Calculated properties

ωB97M-V/SMD//B3LYP-D4 run on intermediate in the aqueous cleavage of the Si-Si bond of Si(SiH3)(PH2)(OH)-SiH3 (a cluster model of silicon with phosphorus) by HF2⁻, 3 further explicit waters, etchant at 1 mol/L, associative path; at this point: adduct finished: Wiberg bond index of the Si–Si bond to the leaving group = 0.92, IAO charge on the central Si atom = 0.85 e, leaving Si atom charge (IAO) = 0.33 e, Si-F Wiberg bond order (new bond) = 0.36